Calculated properties

amorphous InGaZnO4, Zn atom (bonded to 4 O; 3.39 Å from the defect) at interstitial H (charge +1; as a hydroxyl; nearest metals Ga at 2.4 Å, Zn at 2.6 Å, Ga at 2.6 Å, Ga at 3.1 Å and Zn at 3.1 Å)
functional: HSE06 on r²SCAN geometries
remark: such values missed their lab check; a learned potential made the glass; the sign means little, as η is near 1
QCC C_Q for Zn-67: -36.5 MHz